First-principles data

formula, case, theory, result
gaseous Ru(allyl)Cl(CO)3, name: (allyl)tricarbonylchlororuthenium, ωB97X-D3(BJ), largest C–Ru–Cl bond angle 176 °; smallest C-Ru-allyl angle 94 degrees; largest C-Ru-allyl angle 130 degrees; Cl-Ru-allyl angle 90 degrees
gaseous Ru(allyl)Cl(CO)3⁺, "doublet, cation of: (allyl)tricarbonylchlororuthenium", ωB97X-D3(BJ), largest C–Ru–Cl bond angle 105 °; smallest C-Ru-allyl angle 93 degrees; largest C-Ru-allyl angle 116 degrees; Cl-Ru-allyl angle 140 degrees
gaseous RuCl(CO)4⁻, "singlet, anion of: tetracarbonylchlororuthenium", ωB97X-D3(BJ), largest C–Ru–Cl bond angle 180 °